CuRh4 (10-11) (#166), film 9.2 angstroms in thickness by PBEsol => surface energy per unit area 2.7 J/m^2
MgRh4Ge6 (I-42m), (001) surface, 9.0 Å film by PBEsol => surface energy per unit area 1.4 J/m^2
RuRh2Co (R-3m), (11-20) surface, 5.3 Å film by r²SCAN (remark: doubtful) => surface energy per unit area 2.6 J/m^2
Zr4NiCu (I422), (100) surface, 13.1 Å film by LDA (remark: doubtful: it includes the strain energy of another functional's geometry) => surface energy per unit area 2.0 J/m^2
GaIn3PSb3 (11-20) (#160), film 4.4 angstroms in thickness by r²SCAN => surface energy per unit area 0.4 J/m^2
AlMnV4 (110) (#123), film 4.2 angstroms in thickness by HSE06 (remark: doubtful: it includes the strain energy of another functional's geometry) => surface energy per unit area 2.5 J/m^2
MnLaSbO6 (11-20) (#149), film 10.2 angstroms in thickness by r²SCAN+rVV10 (remark: doubtful: it includes the strain energy of another functional's geometry) => surface energy per unit area 1.6 J/m^2
La6GeTe5 (010) (#12), film 13.5 angstroms in thickness by MACE-MPA-0 (machine-learned potential) => surface energy per unit area 0.6 J/m^2
Al3PAs2 (100) (#5), film 11.9 angstroms in thickness by r²SCAN => surface energy per unit area 0.9 J/m^2
Ni5Ta (100) (#65), film 5.4 angstroms in thickness by HSE06 (remark: doubtful: it includes the strain energy of another functional's geometry) => surface energy per unit area 2.6 J/m^2
Sc3Ru3BP2 (P-62m), (10-10) surface, 11.3 Å film by r²SCAN => surface energy per unit area 2.2 J/m^2
Sc2Co2Si (C2/c), (100) surface, 12.7 Å film by PBEsol => surface energy per unit area 2.0 J/m^2
HfZrSn (P-62m), (10-10) surface, 20.0 Å film by PBEsol => surface energy per unit area 2.0 J/m^2
Al3PdRh2Hf3 (10-10) (#189), film 6.2 angstroms in thickness by HSE06 (remark: doubtful: it includes the strain energy of another functional's geometry) => surface energy per unit area 2.3 J/m^2
Al4RhIr3 (100) (#139), film 10.6 angstroms in thickness by HSE06 (remark: doubtful: it includes the strain energy of another functional's geometry) => surface energy per unit area 2.1 J/m^2
Ga2AgRh2 (100) (#127), film 10.6 angstroms in thickness by PET-MAD-S 1.6 (machine-learned potential) => surface energy per unit area 1.9 J/m^2
GaInAuCa (100) (#12), film 15.6 angstroms in thickness by PBEsol => surface energy per unit area 0.8 J/m^2
Cd3S2Te (010) (#43), film 12.8 angstroms in thickness by PBEsol => surface energy per unit area 0.3 J/m^2
SrGeF6 (11-20) (#166), film 7.1 angstroms in thickness by HSE06 => surface energy per unit area 0.2 J/m^2
Zn12CoMg (110) (#12), film 11.7 angstroms in thickness by LDA (remark: doubtful: it includes the strain energy of another functional's geometry) => surface energy per unit area 1.9 J/m^2
TiZnO3 (010) (#2), film 9.7 angstroms in thickness by PBEsol => surface energy per unit area 0.6 J/m^2
Y2Se3 (10-11) (#167), film 11.7 angstroms in thickness by HSE06 => surface energy per unit area 0.8 J/m^2
In2ZnPd3 (101) (#123), film 12.0 angstroms in thickness by r²SCAN => surface energy per unit area 1.3 J/m^2
TiIrGe (Pnma), (010) surface, 7.9 Å film by LDA (remark: doubtful: it includes the strain energy of another functional's geometry) => surface energy per unit area 2.4 J/m^2
PdNb3 (010) (#65), film 8.7 angstroms in thickness by CHGNet 0.3.0 (machine-learned potential) => surface energy per unit area 1.5 J/m^2
Ni3Fe2Mn (100) (#12), film 7.4 angstroms in thickness by MEAM (force field) => surface energy per unit area 2.1 J/m^2
W2Ti2C3 (001) (#12), film 5.1 angstroms in thickness by HISS (remark: doubtful: it includes the strain energy of another functional's geometry) => surface energy per unit area 3.0 J/m^2
CdK2GeSe4 (100) (#121), film 4.0 angstroms in thickness by r²SCAN+D3(BJ) (remark: doubtful: it includes the strain energy of another functional's geometry) => surface energy per unit area 0.4 J/m^2
CaSrNF (11-20) (#160), film 10.8 angstroms in thickness by PBEsol => surface energy per unit area 1.0 J/m^2
AlLa3Mg (001) (#63), film 8.2 angstroms in thickness by HSE06 (remark: doubtful: it includes the strain energy of another functional's geometry) => surface energy per unit area 0.8 J/m^2
Pb4SSe3 (010) (#12), film 10.7 angstroms in thickness by r²SCAN => surface energy per unit area 0.4 J/m^2
NiZr3 (100) (#63), film 8.0 angstroms in thickness by HSEsol (remark: doubtful: it includes the strain energy of another functional's geometry) => surface energy per unit area 2.0 J/m^2